Simulation summary

Task: estimate the DFT-r2SCAN result for Ni4SiGe3 (Pm).
Answer: lattice constant a 5.283 Å, lattice constant b 3.399 Å, lattice constant c 5.766 Å, density 7.710 g/cm³, mean distance to the nearest neighbour 2.310 Å and β of the conventional cell 90.01 °